Simulation summary

Compound, Case, Functional, "Singlet–triplet splitting ΔE_ST (triplet minus singlet, no ZPE) [eV]"
gaseous MoO2(NMe2)⁻, "singlet, anion of: (dimethylamido)dioxomolybdenum", B2GP-PLYP-D3(BJ)//ωB97X-D3(BJ), 0.44